DFT results

Formula & Symmetry & Case & Functional & Remark & Result \\
\hline
NaCuI$_6$ & P-1 & fixed NaAuI$_6$ cell & HSE06 & - & θ$_D$^el 72.79 K \\
La2AlInO6 & R-3 & on the lattice of La2ScAlO6 & HSE06 & - & strong-absorption edge at α = 10 × 10⁴ cm⁻¹ 6.745 eV; reflectivity at 589 nm 10.98 %; RI at 589 nm 1.991; Im(ñ) at 589 nm 0.000; RI at 193 nm 2.537; Im(ñ) at 193 nm 0.009 \\
MgMo$_5$S$_8$ & F-43m & fixed MgMo$_5$Se$_8$ cell & PBEsol & - & incompressibility 59 GPa \\
V$_4$GaC$_2$As & P-6m2 & - & PET-OMat-S (machine-learned potential) & - & shear modulus (VRH average) 113.9 GPa; Young's modulus E in the Hill approximation 280.0 GPa; C$_{11}$ 300.3 GPa; C$_{12}$ 91.18 GPa; C$_{13}$ 122.7 GPa; C$_{33}$ 279.7 GPa \\
CO$_2$ & Pbcn & - & HSE06+D3 & doubtful & harmonic average of the effective mass of holes over crystal directions 3.538 m0 \\
AlVO$_4$ & I4$_1$/amd & fixed ScVO$_4$ cell & r2SCAN & - & strong-absorption edge at α = 10 × 10⁴ cm⁻¹ 3.255 eV; reflectivity at 589 nm 17.88 %; RI at 589 nm 2.465; Im(ñ) at 589 nm 0.000; RI at 193 nm 1.958; Im(ñ) at 193 nm 1.227 \\
Ba$_2$Mg$_2$Sb$_3$ & C2/m & - & PBEsol & doubtful: the gap is so narrow that the bands may be inverted & conduction-band effective mass 0.37 m0 \\
TaCoNiGa & F-43m & fixed TaCoNiAl cell & MS2 & - & electronic density of states near the Fermi level (within about 0.2 eV) 0.638 states/eV per atom; average Fermi velocity 3.034 10⁵ m/s; spin polarization around the Fermi energy -60.52 %; maximum local spin moment 1.213 μB \\